{"formula": "a-SiO2 slab with 4.1 surface OH per nm²", "case": "reaction O-[C4H12NSi]* + MoOCl4 → O-MoCl4(O[C4H12NSi])* at a full inhibitor layer of bis(dimethylamino)dimethylsilane (bound by SiMe2(NMe2)2 + H* → SiC4H12N* + C2H7N; 2.1 per nm²), less one molecule per cell,, 1.45 nm² supercell, gas pressure 10 Pa", "xc": "transition-state theory on optB88-vdW//r²SCAN+rVV10", "remark": "not checked against measurements; one patch of a glass that a learned potential made; the adsorbed precursor is ionized, so this holds only at about one per cell; the reference layer relaxed to a lower form; the slab has a lower form; with estimated vibrations", "log k (base 10, k in s⁻¹) for the surface reaction from the adsorbed state at 400 °C": -4.1}